compound, system, method, remark, perpendicular separation of neighbouring atomic planes across the gap between layers 1 and 2 from the bottom [angstrom], perpendicular separation of neighbouring atomic planes across the gap between layers 2 and 3 from the bottom [angstrom], perpendicular separation of neighbouring atomic planes across the gap between layers 3 and 4 from the bottom [angstrom], perpendicular separation of neighbouring atomic planes across the gap between layers 4 and 5 from the bottom [angstrom], perpendicular separation of neighbouring atomic planes across the gap between layers 5 and 6 from the bottom [angstrom]
6-layer stack of BN in Ab Ca Bc Ca Ab Bc stacking, "sites labeled bottom to top, uppercase for anions and lowercase for cations", optB86b-vdW, not checked against measurements, 3.258, 3.247, 3.246, 3.250, 3.258